First-principles data

Compound; Case; Method; Remark; Result
α-Al2O3(0001) hydroxylated to 15.3 bridge-bonded OH per nm²; ordered monolayer of the aminosilane C6H17NSi (O-H* + R-SiMe2(NMe2) → O-SiMe2R* + HNMe2, R = ethyl), 2.56 molecules/nm², 2 per cell; BEEF-vdW on rev-vdW-DF2 geometries; "this kind of calculation missed its lab check; such changes were mostly too negative"; change in work function on coating (the step in the vacuum level, with no band bending) 0.36 eV
unmodified molybdenum (110); ordered monolayer of the alkyne C14H26 (R-C≡CH → RCC* + ½ H2, R = dodecyl), 4.77 molecules/nm², 1 per cell; rev-vdW-DF2; "this kind of calculation missed its lab check; such changes were mostly too negative"; change in work function on coating -0.86 eV
unmodified tungsten (110); ordered monolayer of the sulfonic acid C4H10O3S (R-SO3H → RSO3* + ½ H2, R = butyl), 3.54 molecules/nm², 1 per cell; BEEF-vdW on rev-vdW-DF2 geometries; "this kind of calculation missed its lab check; such changes were mostly too negative"; change in work function on coating -2.92 eV
bare Ru(0001); ordered monolayer of the thiol C11H24OS (R-SH → RS* + ½ H2, R = 11-hydroxyundecyl), 5.29 molecules per nm², 1 per cell; r2SCAN+rVV10 on rev-vdW-DF2 geometries; "this kind of calculation missed its lab check; such changes were mostly too negative"; change in work function on coating -1.63 eV
unmodified cobalt (0001); ordered monolayer of the carboxylic acid C12H24O2 (R-COOH → RCOO* + ½ H2, R = undecyl), 3.81 molecules/nm², 1 per cell; BEEF-vdW on rev-vdW-DF2 geometries; "this kind of calculation missed its lab check; such changes were mostly too negative"; change in work function on coating -1.15 eV
unmodified copper (111); ordered monolayer of the phosphonic acid C4H11O3P (R-PO(OH)2 → RPO3* + H2, R = butyl), 5.21 molecules/nm², 2 per cell; r2SCAN+rVV10 on rev-vdW-DF2 geometries; "this kind of calculation missed its lab check; such changes were mostly too negative; includes a rearrangement of the surface; without spin, though the layer may be magnetic"; change in work function on coating -0.53 eV
pristine m-WO3(001); ordered monolayer of the thiol C12H10S (R-SH → RS* + H*, R = biphenyl-4-yl, H* on a surface anion), 1.84 molecules/nm², 1 per cell; BEEF-vdW on rev-vdW-DF2 geometries; "this kind of calculation missed its lab check; such changes were mostly too negative; protons moved, so the layer isn't quite the equation's product"; change in work function on coating (the step in the vacuum level, with no band bending) -1.22 eV
pristine (101) face of TiO2 in the anatase structure; ordered monolayer of the amine C4H11N (R-NH2 → RNH2*, R = butyl), 3.45 molecules/nm², 2 per cell; r2SCAN+rVV10 on rev-vdW-DF2 geometries; "this kind of calculation missed its lab check; such changes were mostly too negative"; change in work function on coating (the step in the vacuum level, with no band bending) -2.20 eV
pristine m-HfO2(-111); ordered monolayer of the sulfonic acid C4H10O3S (R-SO3H → RSO3* + H*, R = butyl, H* on a surface anion), 4.58 molecules/nm², 2 per cell; BEEF-vdW on rev-vdW-DF2 geometries; "this kind of calculation missed its lab check; such changes were mostly too negative"; change in work function on coating (the step in the vacuum level, with no band bending) -0.98 eV
clean TiN(100) surface; ordered monolayer of the carboxylic acid C13H10O2 (R-COOH → RCOO* + ½ H2, R = biphenyl-4-yl), 4.48 molecules/nm², 2 per cell; r2SCAN+rVV10 on rev-vdW-DF2 geometries; "this kind of calculation missed its lab check; such changes were mostly too negative"; change in work function on coating -0.09 eV